Computed values

a-SiO2 with a surface OH coverage of 4.1 per nm², reaction O-H* + HfCpCl3 → O-Hf(C5H5)Cl2* + HCl (HfCpCl3 = trichloro(cyclopentadienyl)hafnium) at a full inhibitor layer of acetic acid (bound by AcOH + OH* → C2H3O2* + H2O; 3.4 per nm²), supercell area of 1.45 nm² / r²SCAN+rVV10 (remark: an unconfirmed saddle; one patch of a glass that a learned potential made; the slab has a lower form) / reacting H-Cl distance at the transition state 1.31 angstrom / reacting Hf-O distance at the transition state 2.17 angstrom / reacting O-H distance at the transition state 2.01 angstrom / reacting Hf-Cl distance at the transition state 2.80 angstrom